| Formula | Symmetry | Method | Formation energy [eV/atom] |
|---|---|---|---|
| KNa₂O₃PS | Cm | SevenNet-l3i5 (machine-learned potential) | -1.89 |
| Cd₂MgSeTe₂ | Imm2 | optB88-vdW | -0.67 |
| Y5SbAs4 | Immm | SevenNet-l3i5 (machine-learned potential) | -1.45 |
| BiBrMgS₂ | C2/m | DFT-PBEsol | -1.01 |